{"compound": "bare molybdenum(110)", "system": "reaction Mo(CO)6 → Mo(CO)5* + CO* at a full inhibitor layer of C6H6 (bound by C6H6 → C6H5* + ½ H2; 2.6 per nm²), less one molecule per cell,, 1.54 nm² supercell, gas pressure 10 Pa", "method": "transition-state theory on optB88-vdW//r2SCAN+rVV10", "remark": "not checked against measurements; no saddle was found; the products lie above the transition state; with estimated vibrations", "log10 of the site-normalised forward rate (s⁻¹) at 250 °C, reverse step neglected": 4.2}
{"compound": "TiN(111), with a full layer of O in the places of the next N, and H on one O in three", "system": "reaction SiMe2(NMe2)2 → SiC6H18N2(H)* (in which the surface's O-H bond parts, with what it took from the surface in brackets; SiMe2(NMe2)2 = bis(dimethylamino)dimethylsilane), 0.93 nm² cell, gas at 10 Pa", "method": "transition-state theory on optB88-vdW//r2SCAN+rVV10", "remark": "r2SCAN+rVV10 missed its lab check on sticking probabilities; no saddle was found", "log10 of the site-normalised forward rate (s⁻¹) at 250 °C, reverse step neglected": 4.3}
{"compound": "amorphous Al2O3 with 7.2 OH per nm²", "system": "reaction CF3COOH → C2O2F3* + H*, 1.11 nm² cell, gas at 10 Pa", "method": "transition-state theory on ωB97M-V//r2SCAN+rVV10", "remark": "r2SCAN+rVV10 missed its lab check on sticking probabilities; no saddle was found; one patch of a glass that a learned potential made; the slab has a lower form", "log10 of the site-normalised forward rate (s⁻¹) at 250 °C, reverse step neglected": 4.3}
{"compound": "bare tungsten(110)", "system": "reaction ZrCl4 → ZrCl3* + Cl* at a full inhibitor layer of butanethiol (bound by BuSH → C4H9* + S* + ½ H2; 2.7 per nm²), less one molecule per cell,, 1.48 nm² supercell, gas pressure 10 Pa", "method": "transition-state theory on rev-vdW-DF2//r2SCAN+rVV10", "remark": "not checked against measurements; no saddle was found; the products lie above the transition state; with estimated vibrations", "log10 of the site-normalised forward rate (s⁻¹) at 250 °C, reverse step neglected": 4.2}
{"compound": "amorphous SiO2 dried to 1.4 free OH per nm², with strained Si atoms exposed", "system": "reaction RuO4 → RuO4* (with its Ru=O added across a bond of the surface's Si, which opens), 1.45 nm² supercell, gas pressure 10 Pa", "method": "transition-state theory on r2SCAN+rVV10", "remark": "this method missed its lab check on sticking probabilities; no saddle was found; one patch of a glass that a learned potential made; the slab has a lower form", "log10 of the site-normalised forward rate (s⁻¹) at 250 °C, reverse step neglected": 4.3}